AlBiSrBaO6 (space group I-4); DFT (r2SCAN); net moment 0.00 μB/atom
InAgP4S6 (space group P3); DFT (r2SCAN); net moment 0.00 μB/atom
Lu2Sc2SiBiTe2 (space group Cmmm); DFT (r2SCAN); net moment 0.00 μB/atom
AuBe4Cu8AgSi4B2S20 (space group I-4); DFT (r2SCAN); net moment 0.00 μB/atom
Be4GeO6 (space group P3); hybrid DFT (HSE06); net moment 0.00 μB/atom
intermetallic TaNiOs (space group Pnma); DFT (r2SCAN); net moment 0.00 μB/atom
tin selenide (SnSe) (space group P63mc); hybrid DFT (HSE06); net moment 0.00 μB/atom
PbGa2Te4 (space group I422); r²SCAN+rVV10; net moment 0.00 μB/atom
Cu3ScGa2O6 (space group P-3m1); r²SCAN+U; net moment 0.00 μB/atom
Cs8SnSb4 (space group Fd-3m); DFT (r2SCAN); net moment 0.00 μB/atom
VW2Se2S2 (space group P-1); r²SCAN+rVV10; net moment 0.00 μB/atom
orthorhombic SiP2 (space group Pnma); r²SCAN+rVV10; net moment 0.00 μB/atom
Na2ScInS4 (space group R-3m); DFT (r2SCAN); net moment 0.00 μB/atom
tetragonal TlF (space group P4/nmm); rev-vdW-DF2; net moment 0.00 μB/atom
Nd3GeS2 (space group Immm); DFT (r2SCAN) (remark: 4f moments left out); net moment 0.00 μB/atom
gallium vanadium oxide (GaVO4) (space group I-4); DFT (r2SCAN); net moment 0.00 μB/atom
Be2PN3 (space group Cmc21); hybrid DFT (HSE06); net moment 0.00 μB/atom
titanium vanadium oxide (TiV6O17) (space group C2/m); r²SCAN+D4; net moment 0.00 μB/atom
In6Cd7Si4As16 (space group I-43m); r²SCAN+rVV10; net moment 0.00 μB/atom
lanthanum rhodium palladium germanide (La2Rh3PdGe4) (space group P-4m2); DFT (r2SCAN); net moment 0.00 μB/atom
gallium aluminum oxide (GaAlO3) (space group I-4m2); DFT (r2SCAN); net moment 0.00 μB/atom
Sn2Ca6Sr3GeS12 (space group Pmm2); r²SCAN+rVV10; net moment 0.00 μB/atom
cesium manganese oxide (CsMnO2) (space group I-42d); r²SCAN+U; net moment 1.00 μB/atom
zirconium titanium boride (Zr2TiB6) (space group P6/mmm); DFT (r2SCAN); net moment 0.00 μB/atom
RbLuZnF6 (space group Imma); PBE0; net moment 0.00 μB/atom
zinc beryllium selenide (Zn3BeSe4) (space group P-43m); r²SCAN+rVV10; net moment 0.00 μB/atom
barium tin bromide (Ba9Sn5Br16) (space group P3m1); DFT (r2SCAN); net moment 0.00 μB/atom
TlSe-type In0.5Ga0.5Te (space group I4/mcm); r²SCAN+rVV10; net moment 0.00 μB/atom
AuOCl (space group R-3); HSE06+D3; net moment 0.00 μB/atom
sodium hydride (NaH) (space group P63/mmc); DFT (r2SCAN); net moment 0.00 μB/atom
LiMg2SbP (space group Cmcm); DFT (LDA); net moment 0.00 μB/atom
MgGaAlO4 (space group P4122); DFT (r2SCAN); net moment 0.00 μB/atom